## Si₂CGe in P3m1, #156, (112̄0)-oriented surface, film 3.5 angstroms in thickness
DFT (PBE) results
mean nearest-neighbour (NN) spacing: 1.933 angstrom
film thickness t from the outermost nuclear positions: 2.874 angstrom
closest atom–atom distance: 1.778 angstrom

## LaCoO3 in R-3c, (11-20) surface, 8.1 Å film
DFT (PBEsol) results
mean nearest-neighbour (NN) spacing: 1.969 angstrom
film thickness t from the outermost nuclear positions: 7.406 angstrom
closest atom–atom distance: 1.820 angstrom

## rock-salt InN in Fm3̄m, #225, (110)-oriented surface, film 11.5 angstroms in thickness
DFT (PBEsol) results
mean nearest-neighbour (NN) spacing: 2.268 angstrom
film thickness t from the outermost nuclear positions: 9.787 angstrom
closest atom–atom distance: 2.194 angstrom

## InLi₃ in I4/mmm, #139, (100)-oriented surface, film 8.4 angstroms in thickness
DFT (PBE) results
mean nearest-neighbour (NN) spacing: 2.867 angstrom
film thickness t from the outermost nuclear positions: 6.388 angstrom
closest atom–atom distance: 2.857 angstrom

## CuTa in R3̄m, #166, (112̄0)-oriented surface, film 6.9 angstroms in thickness
DFT (PBEsol) results
mean nearest-neighbour (NN) spacing: 2.579 angstrom
film thickness t from the outermost nuclear positions: 5.288 angstrom
closest atom–atom distance: 2.469 angstrom

## ordered MgS₀.₅Se₀.₅ in R3m, #160, (112̄0)-oriented surface, film 8.3 angstroms in thickness
DFT (PBE) results
mean nearest-neighbour (NN) spacing: 2.452 angstrom
film thickness t from the outermost nuclear positions: 6.737 angstrom
closest atom–atom distance: 2.373 angstrom

## Sn3GeS4, sheet
DFT (PBE) results
mean nearest-neighbour (NN) spacing: 2.521 angstrom
separation of the outermost nuclei along the surface normal: 2.882 angstrom
a: 8.059 angstrom
lattice parameter b: 8.523 angstrom
average bond length from Ge to its 3 closest atoms: 2.467 angstrom
average bond length from Sn to its 3 closest atoms: 2.708 angstrom

## monoclinic NbTe₂ in C2/m, #12, (010)-oriented surface, film 3.6 angstroms in thickness
DFT (PBEsol) results
mean nearest-neighbour (NN) spacing: 2.666 angstrom
film thickness t from the outermost nuclear positions: 2.714 angstrom
closest atom–atom distance: 2.666 angstrom

## Ge2Si5C in I-4, (100) surface, 13.2 Å film
DFT (PBE) results
mean nearest-neighbour (NN) spacing: 2.126 angstrom
film thickness t from the outermost nuclear positions: 11.61 angstrom
closest atom–atom distance: 1.920 angstrom

## AlGaCu₂O₄ in Pnnm, #58, (001)-oriented surface, film 7.3 angstroms in thickness
DFT (PBEsol) results
mean nearest-neighbour (NN) spacing: 1.842 angstrom
film thickness t from the outermost nuclear positions: 5.988 angstrom
closest atom–atom distance: 1.766 angstrom

## gamma-GaSe in R3m, #160, ultrathin sheet, 4-layer stack
PBE+D3(BJ) results
mean nearest-neighbour (NN) spacing: 2.461 angstrom
separation of the outermost nuclei along the surface normal: 28.61 angstrom
average layer-to-layer distance: 7.933 angstrom

## GeSc₂Te₄ in I4̄m2, #119, (100)-oriented surface, film 11.7 angstroms in thickness
DFT (PBEsol) results
mean nearest-neighbour (NN) spacing: 2.779 angstrom
film thickness t from the outermost nuclear positions: 9.530 angstrom
closest atom–atom distance: 2.729 angstrom

## CdPbTe₂ in R3̄m, #166, (112̄0)-oriented surface, film 6.5 angstroms in thickness
DFT-LDA results
mean nearest-neighbour (NN) spacing: 2.891 angstrom
film thickness t from the outermost nuclear positions: 4.537 angstrom
closest atom–atom distance: 2.774 angstrom

## Ni₃S₂ in R32, #155, (0001)-oriented surface, film 9.5 angstroms in thickness
DFT (PBE) results
mean nearest-neighbour (NN) spacing: 2.223 angstrom
film thickness t from the outermost nuclear positions: 8.445 angstrom
closest atom–atom distance: 2.177 angstrom

## rock-salt MnO, (001)-oriented surface, film 4.3 angstroms in thickness
DFT (PBEsol) results
remark: not the ground state
mean nearest-neighbour (NN) spacing: 2.171 angstrom
film thickness t from the outermost nuclear positions: 2.225 angstrom
closest atom–atom distance: 2.171 angstrom

## CaBGeP, thin (100)-oriented layer, thickness ≈ 8 Å, indices referred to the ordered cell, Si substituted for the outermost Ge
DFT (PBEsol) results
mean nearest-neighbour (NN) spacing: 2.176 angstrom
separation of the outermost nuclei along the surface normal: 6.380 angstrom
distance from a substituent to the closest unsubstituted atom of the slab: 2.141 angstrom